Ba6Se5 (#12) was studied in DFT (r2SCAN), where its average volume per atom equals 39.9 Å^3/atom. Within DFT (r2SCAN), La2Ru2Ga2C (#12) is found to have an average volume per atom of 20.0 Å^3/atom. ScTaO4 (scandium tantalate) (#10) was studied in r2SCAN+D3(BJ), where its average volume per atom equals 13.1 Å^3/atom. Within MACE-MPA-0 (machine-learned potential), Zr2CrN3 (#71) is found to have an average volume per atom of 11.2 Å^3/atom.